Q: What does PBEsol give for the band of the symmetric Pt-O stretch of O bonded to three Pt (mixed with the Pt-O stretch of O bonded to Pt and Ru; one mode per cell) at the reacting site after the step RuO4 → RuO3* + O* on bare Pt(111) (1.1 nm² cell) (remark: not checked against measurements; the product may have lower forms)?
A: The out-of-plane IR intensity per cell is 1.9 km/mol.

Task: estimate the PBEsol result for the band of the bend of OH bonded to Mo and Si (one mode per cell) at the reacting site after the step O-MoOCl3* + H → O-MoOCl2* + HCl (earlier: MoOCl4 binds at O-H and loses Cl as HCl) on Q³ α-cristobalite SiO$_2$(101) surface (4.9 SiOH nm⁻²) (1.6 nm² cell) (remark: not checked against measurements; the product may have lower forms).
Answer: out-of-plane IR intensity per cell 91 km/mol